| formula | symmetry | case | functional | result | observed |
|---|---|---|---|---|---|
| tetragonal IrLaP | I41md | - | PBEsol | bulk resistivity at room temperature 115.0 μΩ·cm | - |
| monoclinic Bi2AgNaS4 | C2 | - | r2SCAN | enthalpy of formation -0.60 eV/atom | - |
| TiPt2Al3 | Pn-3m | - | r2SCAN | maximum local magnetic moment 0.99 μB; magnetic polarization J 0.19 T; magnitude of the spin polarisation of the Fermi-level density of states 46 %; energy gain of the FM state over the most stable alternative spin configuration 56 meV per magnetic atom | - |
| triclinic LiLa2N7 | P-1 | - | PBE | total magnetic moment per atom 0.00 μB/atom | - |
| hexagonal Al3Tc2Th | P6/mmm | - | PBE | enthalpy of formation -0.39 eV/atom | - |
| tetragonal SnThAs | P4/nmm | - | phonons alone in r²SCAN, at 300 K | r2SCAN electron mean free path at room temperature 5.2 nm | - |
| triclinic SnI3Cl3 | P-1 | - | r²SCAN+rVV10 | theoretical E_P at the smallest direct gap 0.15 eV | - |
| marcasite-type osmium ditelluride | - | - | r2SCAN | volumetric mass density 10.61 g/cm³; decomposition energy ΔE_d (compound minus competing phases) -146 meV per atom; cohesive energy E_c 4.37 eV/atom | - |
| monoclinic NaAsSe2 | P2/c | - | r2SCAN | total magnetic moment per atom 0.00 μB/atom | - |
| orthorhombic KP2N3F2 | Pnc2 | gap: HSE06, wavelength: 589, thickness: 500 | r2SCAN | theoretical E_P at the smallest direct gap 1.34 eV | - |
| trigonal antimony tritelluride (Sb2Te3) | P-3m1 | - | r²SCAN+D4 | enthalpy of formation -0.13 eV/atom | Sb2Te3 (rhombohedral, R-3m): formation enthalpy -56.5 kJ/mol (298 K) |
| trigonal Zn2Cu3Li | P-3m1 | - | r2SCAN | cohesive energy E_c 2.79 eV/atom; DOS at E_F 0.266 per eV per atom | - |
| cubic GaZnLi2 | F-43m | wavelength: 555, thickness: 10 | PBEsol | smallest principal plasma frequency ħω_p 7.31 eV; intermediate-to-maximum principal plasma frequency ratio 1; optical transmission window width above the lowest-energy plasmon 0.14 eV; reflectance at 555 nm 11 %; localized surface plasmon resonance quality factor −ε_1/ε_2 at 555 nm 0.00; CIE 1976 lightness (L*) 59 | - |
| tetragonal Cd4Pd2MgCa3 | P4/mbm | - | r2SCAN | total magnetic moment per atom 0.00 μB/atom | - |
| orthorhombic RhY3 | Pnma | - | a learned potential, Reuss's bound at 300 K, on a structure that the potential relaxed and DFT didn't | MLFF Reuss bound on the bulk modulus at room temperature 59.2 GPa | - |
| vacancy-ordered double perovskite cesium hexaiodoplatinate | - | - | r2SCAN | volumetric mass density 5.25 g/cm³; decomposition energy ΔE_d (compound minus competing phases) -77 meV per atom; cohesive energy E_c 2.59 eV/atom | - |